Calculated properties

We ran r2SCAN meta-GGA on Lu3O4Br (No. 63) (temperature: 300) and found that its largest eigenvalue of κ_lat (r2SCAN, phonon BTE, T = 300 K) is 8.29 W/(m K), its average lattice thermal conductivity κL at 300 K without isotope scattering (Boltzmann transport equation, r2SCAN) is 6.94 W/(m K), its four-phonon contribution to the total scattering rate of heat-carrying phonons at 300 K (BTE, r2SCAN) is 10.3 %, its r2SCAN BTE mean free path Λ50 at 50% thermal conductivity accumulation at 300 K is 21.1 nm, its r2SCAN phonon thermal conductivity in the a direction at 300 K from Boltzmann transport theory is 8.29 W/(m K) and its phonon thermal conductivity along b at 300 K from r²SCAN Boltzmann transport calculations is 4.97 W/(m K). We ran r2SCAN+D4 with independent particles and HSE06's gap, at long wavelengths on ordered GeSe0.75S0.25 (No. 2) and found that its independent-particle birefringence Δn in the long-wavelength limit is 0.077 and its long-wavelength refractive index (IPA) is 3.39. We ran DFT (PBEsol) on the (211) TiNbRu2 surface (No. 225) and found that its E_vac − EF is 3.96 eV. When Fe5Ge2Te2 (No. 164) is calculated with r2SCAN meta-GGA (remark: the magnetic order is undecided), the net magnetic moment μ is 1.27 μB/atom. When CrIr2O6 (No. 136) (double counting: following, bands: r2scan, kelvin: 600) is calculated with r2SCAN+DMFT at 600 K, the sensitivity of the electrical resistivity to a factor-of-ten decrease in the assumed scattering rate is 37 %, the DMFT power factor in the paramagnetic state at 600 K is 0.0 μW/(cm K²) and the electronic contribution to the thermal conductivity of the paramagnetic phase at 600 K (DMFT) is 5.8 W/(m K). When ZnGa2GeN4 (No. 111) (temperature: 300) is calculated with Boltzmann equation in PET-MAD, on a structure that the potential relaxed and DFT didn't, the direction-averaged lattice thermal conductivity at 300 K from the phonon BTE with a machine-learning interatomic potential is 93.60 W/(m K), the κph at 300 K along the most thermally conductive direction, from the BTE using a machine learning potential (MLP) is 95.19 W/(m K), the lowest directional lattice thermal conductivity at 300 K from the Boltzmann transport equation with a machine-learning interatomic potential is 92.81 W/(m K), the anisotropy factor κ_lat(max)/κ_lat(min) at T = 300 K from the BTE with MLIP force constants is 1.03, the MLIP-BTE average κ_lat at 300 K with no isotope scattering is 111.25 W/(m K) and the mean relative phonon linewidth at 300 K (BTE, machine-learning potential) is 0.26 %. We ran r2SCAN meta-GGA on Ba6CeO8 (No. 225) (temperature: 300) and found that its largest eigenvalue of κ_lat (r2SCAN, phonon BTE, T = 300 K) is 1.72 W/(m K), its average lattice thermal conductivity κL at 300 K without isotope scattering (Boltzmann transport equation, r2SCAN) is 1.73 W/(m K), its four-phonon contribution to the total scattering rate of heat-carrying phonons at 300 K (BTE, r2SCAN) is 15.9 %, its r2SCAN BTE mean free path Λ50 at 50% thermal conductivity accumulation at 300 K is 7.5 nm, its r2SCAN phonon thermal conductivity in the a direction at 300 K from Boltzmann transport theory is 1.72 W/(m K) and its phonon thermal conductivity along b at 300 K from r²SCAN Boltzmann transport calculations is 1.72 W/(m K). When HgGaAlGeAs4 (No. 7) is calculated with HSE06, with r2SCAN's spin-orbit correction, the computed photodiode Eg is 0.82 eV. When Sn5SeS4 (Ama2) (temperature: 300) is calculated with Boltzmann equation in PET-MAD, on a structure that the potential relaxed and DFT didn't, the direction-averaged lattice thermal conductivity at 300 K from the phonon BTE with a machine-learning interatomic potential is 1.55 W/(m K), the κph at 300 K along the most thermally conductive direction, from the BTE using a machine learning potential (MLP) is 2.24 W/(m K), the lowest directional lattice thermal conductivity at 300 K from the Boltzmann transport equation with a machine-learning interatomic potential is 0.64 W/(m K), the anisotropy factor κ_lat(max)/κ_lat(min) at T = 300 K from the BTE with MLIP force constants is 3.52, the MLIP-BTE average κ_lat at 300 K with no isotope scattering is 1.56 W/(m K) and the mean relative phonon linewidth at 300 K (BTE, machine-learning potential) is 3.34 %. When Ga2GeO5 (C2/m) is calculated with r2SCAN meta-GGA, the net magnetic moment μ is 0.00 μB/atom. We ran r2SCAN meta-GGA on Zr3Al (No. 223) and found that its bulk modulus is 102 GPa. When TaVO5 (No. 14) is calculated with r2SCAN+U, the ρ is 4.53 g/cc and the ΔE vs. competing phases is -38 meV/atom.